First-principles data

Crystal & Symmetry & System & Method & Remark & Result \\
\hline
Au$_2$LaSrP$_2$ & P$\bar{3}$m1 & uniaxial ε_[11$\bar{2}$0] = -3.6%, ε$_⊥$ = 0 & r²SCAN & - & mean distance to the nearest neighbour 2.688 Å; shortest distance from La to its first shell of neighbours 3.166 Å; longest distance from La to its first shell of neighbours 3.292 Å \\
rock-salt CdS & Fm-3m & +2% biaxial strain in the (001) plane, other dimensions held & r²SCAN & - & mean distance to the nearest neighbour 2.730 Å; shortest distance from S to its first shell of neighbours 2.730 Å; longest distance from S to its first shell of neighbours 2.784 Å \\
tetragonal BaO$_2$ & I4/mmm & +3% [001]/[110] shear strain & HSE & - & mean distance to the nearest neighbour 1.878 Å; shortest distance from Ba to its first shell of neighbours 2.696 Å; longest distance from Ba to its first shell of neighbours 2.793 Å \\
AlHf$_2$ & P6$_3$/mmc & same cell size and shape as Nb$_2$Al & r²SCAN & - & mean distance to the nearest neighbour 2.708 Å; mean distance from the Hf site to its first shell of neighbours 2.936 Å \\
NbAs2 & C2/m & +3% biaxial strain in the (100) plane, other dimensions held & r²SCAN & - & mean distance to the nearest neighbour 2.647 Å; shortest distance from As to its first shell of neighbours 2.478 Å; longest distance from As to its first shell of neighbours 3.074 Å \\
ZrCuAg & I4mm & on the lattice of ZrPdAg & r²SCAN & - & mean distance to the nearest neighbour 2.803 Å; mean distance from the Cu site to its 10 nearest neighbours 2.874 Å \\
Sn$_2$Pb$_3$SeTe$_4$ & R$\bar{3}$m & +1.6% biaxial (11$\bar{2}$0) strain at constant perpendicular cell length & HSE & - & mean distance to the nearest neighbour 3.187 Å; shortest distance from Se to its first shell of neighbours 3.131 Å; longest distance from Se to its first shell of neighbours 3.175 Å \\
zinc-blende InSb & F-43m & +2% uniaxial strain along [110], other dimensions held & r²SCAN & - & mean distance to the nearest neighbour 2.851 Å; shortest distance from In to its first shell of neighbours 2.851 Å; longest distance from In to its first shell of neighbours 2.865 Å \\
Cu$_3$Ag$_2$Pt & P2/m & same cell size and shape as NiAg$_2$Cu$_3$ & r²SCAN & - & mean distance to the nearest neighbour 2.531 Å; mean distance from the Pt site to its 12 nearest neighbours 2.676 Å \\
LaNiSb2 & P4/nmm & +1% biaxial strain in the (110) plane, other dimensions held & r²SCAN & - & mean distance to the nearest neighbour 2.885 Å; shortest distance from La to its first shell of neighbours 3.319 Å; longest distance from La to its first shell of neighbours 3.708 Å \\
ordered Sn$_{0.125}$Si$_{0.875}$ & R3m & -3% biaxial (0001) strain at constant perpendicular cell length & r²SCAN & - & mean distance to the nearest neighbour 2.344 Å; shortest distance from Sn to its first shell of neighbours 2.470 Å; longest distance from Sn to its first shell of neighbours 2.556 Å \\
Mg$_4$Si$_3$GeN$_8$ & P1 & uniaxial ε_[010] = +2.4%, ε$_⊥$ = 0 & r²SCAN & - & mean distance to the nearest neighbour 1.841 Å; shortest distance from Si to its first shell of neighbours 1.742 Å; longest distance from Si to its first shell of neighbours 1.786 Å \\
BaCaPd & P21/m & on the lattice of BaCaNi & r²SCAN & - & mean distance to the nearest neighbour 2.952 Å; mean distance from the Pd site to its 2 nearest neighbours 2.831 Å \\
trigonal BaSi$_2$ & P$\bar{3}$m1 & -2.25% biaxial (11$\bar{2}$0) strain at constant perpendicular cell length & r²SCAN & - & mean distance to the nearest neighbour 2.675 Å; shortest distance from Si to its first shell of neighbours 2.387 Å; longest distance from Si to its first shell of neighbours 2.408 Å \\
ZrCl$_3$Br & Pmn2$_1$ & same cell size and shape as SnCl$_3$Br & r²SCAN+D3(BJ) & - & mean distance to the nearest neighbour 2.353 Å; mean distance from the Zr site to its 4 nearest neighbours 2.361 Å \\
FeCa$_2$O$_3$ & Immm & same cell size and shape as Sr$_2$FeO$_3$ & GGA-PBEsol & - & mean distance to the nearest neighbour 2.098 Å; mean distance from the Ca site to its 7 nearest neighbours 2.571 Å \\
Sc$_2$SiGeSe$_6$ & R3 & -4.5% biaxial (0001) strain at constant perpendicular cell length & r²SCAN+D3(BJ) & - & mean distance to the nearest neighbour 2.365 Å; shortest distance from Sc to its first shell of neighbours 2.676 Å; longest distance from Sc to its first shell of neighbours 2.710 Å \\
AlRbTe$_2$ & C2/c & same cell size and shape as CsAlTe$_2$ & r²SCAN & - & mean distance to the nearest neighbour 2.971 Å; mean distance from the Rb site to its 8 nearest neighbours 4.056 Å \\
CdCuSb2 & Amm2 & on the lattice of AuCuSb2 & r²SCAN & - & mean distance to the nearest neighbour 2.681 Å; mean distance from the Cd site to its 7 nearest neighbours 2.772 Å \\
Al$_5$W$_3$ & Pmmm & same cell size and shape as Nb$_3$Al$_5$ & r²SCAN & - & mean distance to the nearest neighbour 2.791 Å; mean distance from the W site to its 12 nearest neighbours 2.843 Å \\
HfS & P6$_3$/mmc & same cell size and shape as TiS & r²SCAN & - & mean distance to the nearest neighbour 2.476 Å; mean distance from the Hf site to its 6 nearest neighbours 2.476 Å \\
Föppl-structure LiO & - & +3% [0001]/[11$\bar{2}$0] shear strain & r²SCAN & - & mean distance to the nearest neighbour 1.773 Å; shortest distance from O to its first shell of neighbours 1.528 Å; longest distance from O to its first shell of neighbours 1.528 Å \\
CuAl2-type FeGe$_2$ & - & +2.4% biaxial (110) strain at constant perpendicular cell length & r²SCAN & - & mean distance to the nearest neighbour 2.566 Å; shortest distance from Fe to its first shell of neighbours 2.513 Å; longest distance from Fe to its first shell of neighbours 2.610 Å \\
CuV$_2$C & R3m & same cell size and shape as V$_2$RhC & r²SCAN & - & mean distance to the nearest neighbour 2.157 Å; mean distance from the Cu site to its 12 nearest neighbours 2.765 Å \\
TlLiS & P3m1 & +3.38% [0001]/[1$\bar{1}$00] shear strain & r²SCAN & - & mean distance to the nearest neighbour 2.569 Å; shortest distance from Li to its first shell of neighbours 2.388 Å; longest distance from Li to its first shell of neighbours 2.390 Å \\
Ga$_8$PAs$_6$Sb & R3m & same cell size and shape as Al$_8$PAs$_6$Sb & r²SCAN & - & mean distance to the nearest neighbour 2.454 Å; mean distance from the Ga site to its 4 nearest neighbours 2.476 Å \\
MoTiW₂Se₈ & Pmm2 & +0.75% shear, axes [010] and [100] & r²SCAN+rVV10 & - & mean distance to the nearest neighbour 2.530 Å; shortest distance from Ti to its first shell of neighbours 2.519 Å; longest distance from Ti to its first shell of neighbours 2.609 Å \\
SnFBr & C2/m & - & rVV10 & doubtful & mean distance to the nearest neighbour 2.566 Å; shortest distance from Sn to its first shell of neighbours 2.373 Å; longest distance from Sn to its first shell of neighbours 2.373 Å \\
BeCdGeS₃O & P1, #1 & (010)-plane biaxial strain: +2%, cell clamped out of plane & r²SCAN & - & mean distance to the nearest neighbour 1.968 Å; shortest distance from Be to its first shell of neighbours 1.581 Å; longest distance from Be to its first shell of neighbours 1.581 Å \\
Zn$_2$LuSrSi$_2$ & P$\bar{3}$m1 & same cell size and shape as SrLaZn$_2$Si$_2$ & r²SCAN & - & mean distance to the nearest neighbour 2.733 Å; mean distance from the Lu site to its 12 nearest neighbours 3.118 Å \\
GaN & - & +2% biaxial (10$\bar{1}$0) strain at constant perpendicular cell length & r²SCAN & - & mean distance to the nearest neighbour 1.967 Å; shortest distance from Ga to its first shell of neighbours 1.967 Å; longest distance from Ga to its first shell of neighbours 1.990 Å \\
PtB & Cmcm & on the lattice of NiB & r²SCAN & - & mean distance to the nearest neighbour 1.918 Å; mean distance from the Pt site to its 7 nearest neighbours 2.154 Å \\